ωB97M-V/SMD//B3LYP-D4 with no outer waters gives [Ni(CH$_3$O$_3$S)(H$_2$O)$_5$]+ in aqueous media (octahedral, triplet, ligand bound by 1 sulfuryl O; ligand, in any protonation state: methanesulfonate) a net atomic charge of nickel from intrinsic atomic orbitals of 1.40 e, an intrinsic atomic orbital charge on the methanesulfonate ligand of -0.77 e, a ⟨q$_{IAO}$⟩ of the H₂O ligands of 0.07 e, a most positive IAO partial charge among the hydrogen atoms of 0.436 e and an atomic spin population of nickel of 1.78.
ωB97M-V/SMD//B3LYP-D4 with no outer waters gives [Ni(NH$_2$O)(H$_2$O)$_5$]+ in aqueous media (octahedral, triplet, ligand bound by 1 amine N; ligand, in any protonation state: hydroxylamine) a net atomic charge of nickel from intrinsic atomic orbitals of 1.36 e, a NH$_2$O ligand charge (IAO) of -0.60 e, a ⟨q$_{IAO}$⟩ of the H₂O ligands of 0.05 e, a most positive IAO partial charge among the hydrogen atoms of 0.434 e and an atomic spin population of nickel of 1.75.
ωB97M-V/SMD//B3LYP-D4 with no outer waters predicts that Ni(C$_6$H$_5$O$_7$)(H$_2$O)$_3$⁻ (aq) (octahedral, triplet, ligand bound by 1 alcohol OH and 2 carboxyl O, protonated at coordinated alcohol O; ligand, in any protonation state: citrate) has a net atomic charge of nickel from intrinsic atomic orbitals of 1.38 e, an intrinsic atomic orbital charge on the citrate ligand of -2.64 e, a ⟨q$_{IAO}$⟩ of the H₂O ligands of 0.09 e, a most positive IAO partial charge among the hydrogen atoms of 0.433 e and an atomic spin population of nickel of 1.76.
ωB97M-V/SMD//B3LYP-D4 with no outer waters gives aqueous [NiF2(H2O)4]⁺ (octahedral, doublet) a net atomic charge of nickel from intrinsic atomic orbitals of 1.67 e, an average IAO charge per F ligand of -0.65 e, a ⟨q$_{IAO}$⟩ of the H₂O ligands of 0.15 e, a most positive IAO partial charge among the hydrogen atoms of 0.444 e and an atomic spin population of nickel of 0.91.
ωB97M-V/SMD//B3LYP-D4 with no outer waters gives the aqueous [Ni(C$_6$H$_4$O$_2$)(H$_2$O)$_4$] complex (octahedral, triplet, ligand bound by 2 phenolic O; ligand, in any protonation state: catecholate) (remark: a structure keeps a stray imaginary mode) a net atomic charge of nickel from intrinsic atomic orbitals of 1.37 e, an intrinsic atomic orbital charge on the catecholate ligand of -1.68 e, a ⟨q$_{IAO}$⟩ of the H₂O ligands of 0.08 e, a most positive IAO partial charge among the hydrogen atoms of 0.431 e and an atomic spin population of nickel of 1.76.
ωB97M-V/SMD//B3LYP-D4 with no outer waters gives Ni(SO$_4$)(OH)(H$_2$O)$_4$⁻ (aq) (octahedral, triplet, ligand bound by 1 sulfuryl O; ligand, in any protonation state: sulfate) a net atomic charge of nickel from intrinsic atomic orbitals of 1.38 e, a SO$_4$ ligand charge (IAO) of -1.70 e, a ⟨q$_{IAO}$⟩ of the H₂O ligands of 0.03 e, a net charge of the coordinated OH group in the intrinsic atomic orbital basis of -0.77 e, a most positive IAO partial charge among the hydrogen atoms of 0.428 e and an atomic spin population of nickel of 1.77.
ωB97M-V/SMD//B3LYP-D4 with no outer waters gives aqueous [Ni(C3H10N2)(H2O)4]²⁺ (octahedral, triplet, ligand bound by 2 amine N; ligand, in any protonation state: 1,3-diaminopropane) a net atomic charge of nickel from intrinsic atomic orbitals of 1.35 e, an intrinsic atomic orbital charge on the 1,3-diaminopropane ligand of 0.3 e, a ⟨q$_{IAO}$⟩ of the H₂O ligands of 0.09 e, a most positive IAO partial charge among the hydrogen atoms of 0.432 e and an atomic spin population of nickel of 1.74.
ωB97M-V/SMD//B3LYP-D4 with no outer waters gives [Ni(C$_3$H$_4$N$_2$)$_2$(H$_2$O)$_4$]²⁺(aq) (octahedral, triplet, ligand bound by 2 ring N, protonated at ring N ×2; ligand, in any protonation state: imidazole) a net atomic charge of nickel from intrinsic atomic orbitals of 1.37 e, a mean intrinsic atomic orbital charge per imidazole ligand of 0.14 e, a ⟨q$_{IAO}$⟩ of the H₂O ligands of 0.09 e, a most positive IAO partial charge among the hydrogen atoms of 0.431 e and an atomic spin population of nickel of 1.76.
ωB97M-V/SMD//B3LYP-D4 with no outer waters gives [Ni(C$_4$H$_{13}$N$_3$)(H$_2$O)$_3$]²⁺(aq) (octahedral, triplet, ligand bound by 3 amine N; ligand, in any protonation state: diethylenetriamine) a net atomic charge of nickel from intrinsic atomic orbitals of 1.32 e, an intrinsic atomic orbital charge on the diethylenetriamine ligand of 0.43 e, a ⟨q$_{IAO}$⟩ of the H₂O ligands of 0.08 e, a most positive IAO partial charge among the hydrogen atoms of 0.432 e and an atomic spin population of nickel of 1.72.
ωB97M-V/SMD//B3LYP-D4 with no outer waters predicts that [NiF$_3$(OH)(H$_2$O)$_2$]²⁻ in aqueous solution (distorted octahedral, triplet) (remark: a species may have a lower form) has a net atomic charge of nickel from intrinsic atomic orbitals of 1.42 e, an average IAO charge per F ligand of -0.85 e, a net charge of the coordinated OH group in the intrinsic atomic orbital basis of -0.75 e, a ⟨q$_{IAO}$⟩ of the H₂O ligands of -0.06 e, a most positive IAO partial charge among the hydrogen atoms of 0.405 e and an atomic spin population of nickel of 1.79.
ωB97M-V/SMD//B3LYP-D4 with no outer waters gives [Ni(CH$_2$N$_5$)(H$_2$O)$_5$]+ in aqueous media (octahedral, triplet, ligand bound by 1 ring N; ligand, in any protonation state: 5-aminotetrazolate) a net atomic charge of nickel from intrinsic atomic orbitals of 1.38 e, an intrinsic atomic orbital charge on the 5-aminotetrazolate ligand of -0.73 e, a ⟨q$_{IAO}$⟩ of the H₂O ligands of 0.07 e, a most positive IAO partial charge among the hydrogen atoms of 0.434 e and an atomic spin population of nickel of 1.77.